DFT results

At the r2SCANh level, Hg2AlGa3Se4Te4 in C2 (remark: doubtful: it includes the strain energy of another functional's geometry) shows an energy of mixing from HgGa2Se2Te2 and HgAl2Se2Te2 in the C2 structure of 0.968 meV/atom.